First-principles data

Compound, System, Method, Cd 5s weight in the hole orbital created by vertical ionization [%], C 2p weight in the hole orbital created by vertical ionization [%], C 2s weight in the hole orbital created by vertical ionization [%], Fraction of the orbital vacated by vertical ionization not spanned by the occupied free-atom shells [%], RMS radius of the orbital vacated by vertical ionization [Å]
gaseous CdMe, name: methylcadmium, ωB97M-V//ωB97X-D3(BJ), 53, 29, 4, 13, 2.0